Within SevenNet-l3i5 (machine-learned potential), O6 Pb2 Sn1 Ti1 in Pmm2 (-0.75% (001) biaxial strain) is found to have an energy relative to the unstrained structure of 0.599 meV atom⁻¹ and an average in-plane normal stress (+ tensile, − compressive) of -0.685 GPa.